DFT results

According to HISS, Ni substituting for Ir (site 2 of 3) in MgLa2Ir4Si3 in C222 (1 in 12) has a density of states within about 0.4 eV of the Fermi energy of 0.441 states/eV per atom.

According to DFT-r2SCAN, orthorhombic Ti$_{3}$B$_{4}$ in Immm has a density of states within about 0.4 eV of the Fermi energy of 0.365 states/eV per atom.

According to r2SCAN+D4, monoclinic Ga$_{2}$TeSe$_{4}$ in C2/m has a cell volume per atom of 26.5 Å³/atom.

At the BEEF-vdW level, substitutional Ga on the Sb site (site 2 of 3) in δ-Sb$_{2}$Te (1 out of 24) shows a density of states within about 0.4 eV of the Fermi energy of 0.233 states/eV per atom.

At the EV93 level, MgIn2Po4 in I-42m shows a calculated electronic band gap of 0.39 eV.

According to PET-OMat-S (machine-learned potential), substitutional Sn on the Pb site in rutile PbO$_{2}$ (1 out of 8) has a substitution energy E$_{sub}$ of -2.31 eV.

According to DFT-r2SCAN, monoclinic Mn$_{2}$FePtNiPd$_{7}$ in Cm has an average nearest-neighbor distance around Ni (CN = 12) of 2.706 Å and an average nearest-neighbor distance around Pd (CN = 12) of 2.730 Å.

According to DFT-r2SCAN, orthorhombic Ta$_{6}$W$_{5}$Ru in Immm has a ΔE$_{f}$ of -0.19 eV atom⁻¹.

According to DFT-r2SCAN, substitutional Mg on the Cu site in tetragonal Be$_{2}$CuGaSe$_{4}$ in I$\bar{4}$2m (1 out of 4) has a cell parameter a of 5.404 Å, a cell length c of 10.95 Å, a mean dopant–neighbour distance over the 4 closest atoms of 2.517 Å and a lattice volume change on a per-atom basis of 2.682 %.

At the vdW-DF-cx level, a neutral vacancy on the Au sublattice in rhombohedral Mg$_{4}$Au$_{2}$Zn in R$\bar{3}$m (28 atoms per supercell, pure elements as reference) (remark: doubtful: it includes the strain energy of another functional's geometry) shows a formation energy E$_{f}$ of 2.07 eV.

According to DFT-r2SCAN, monoclinic Zr$_{2}$In in C2/m has a density of states within about 0.2 eV of the Fermi energy of 0.576 states/eV per atom.

At the DFT-r2SCAN level, a tetragonal Ta$_{8}$Au(110) slab in I4/mmm (20.4 Å thick film) shows a density of states within about 0.2 eV of the Fermi energy of 0.888 states/eV per atom.

According to DFT-r2SCAN, a neutral vacancy on the Hg sublattice (next to 4 Te) in orthorhombic Cd$_{2}$Hg$_{2}$STe$_{3}$ in Pmm2 (32 atoms per supercell, pure elements as reference) has a formation energy E$_{f}$ of 1.93 eV.

At the DFT-HSE06 level, a neutral N interstitial in Ga5AlN6 in C222 (24-atom cell, from the pure elements) (remark: doubtful: it includes the strain energy of another functional's geometry) shows a formation energy E$_{f}$ of 5.00 eV.

According to MEAM (force field), tetragonal Cr$_{2}$Co in I4/mmm (remark: doubtful: it relaxed to a cell whose proportions differ from the given one's by over 8%) has a cell volume per atom of 11.7 Å³/atom.

According to PET-OMat-S (machine-learned potential), Ti3FeCoZn in I4/mmm has a G$_{Hill}$ of 55.82 GPa, a Hill-averaged Young's modulus of 147.6 GPa, a max. Γ phonon freq. (computed cell) of 312.0 cm⁻¹, a polycrystalline Poisson's ratio ν (Hill average) of 0.322, a longitudinal sound velocity v$_{l}$ (polycrystalline) of 5.747 km s⁻¹ and a v$_{t}$ (polycrystal) of 2.943 km s⁻¹.

According to SevenNet-0 (machine-learned potential), an orthorhombic Y$_{3}$Sn$_{7}$(010) slab in Cmmm (13.1 Å thick film) has a surface energy σ of 0.89 J m⁻².

At the DFT (LDA) level, the (100) surface of CaPdBN in P4/nmm (5.6 Å film) (remark: doubtful: it includes the strain energy of another functional's geometry) shows a surface energy σ of 1.57 J m⁻².

According to PBEsol+D3(BJ), a tetragonal KAgSe(100) slab in P4/nmm (4.4 Å thick film) has a conduction band minimum below the vacuum level of 1.58 eV.

At the DFT-PBEsol level, a neutral vacancy on the Pr sublattice in tetragonal PrCoGe in P4/nmm (simulation box of 24 atoms) (remark: doubtful) shows a density of states within about 0.4 eV of the Fermi energy of 2.401 states/eV per atom, a spin polarization ratio near the Fermi energy of 62.40 %, a total spin moment per cell of 11.99 Bohr magnetons and a highest spin moment of any atom of 2.025 Bohr magnetons.

According to DFT-PBEsol, monoclinic RbKLiAs in P2$_{1}$/m (remark: doubtful) has a hole eff. mass (directional harmonic avg.) of 3.384 m_e.

According to DFT-PBEsol, Ba2CaMgN8 in C2 has a calculated electronic band gap of 0.00 eV.

According to vdW-DF2, substitutional N on the O site (site 3 of 3) in monoclinic V$_{2}$O$_{5}$ in P2$_{1}$/c (5% N doping) has a total spin moment per cell of 1 Bohr magnetons and a highest spin moment of any atom of 0.733 Bohr magnetons.

At the DFT-PBEsol level, substitutional Co on the Ni site (site 4 of 5) in tetragonal NbNi$_{14}$Zn in P4/mmm (1 out of 28) shows a density of states within about 0.4 eV of the Fermi energy of 1.345 states/eV per atom, a spin polarization ratio near the Fermi energy of -42.88 %, a total spin moment per cell of 11.3 Bohr magnetons and a highest spin moment of any atom of 1.042 Bohr magnetons.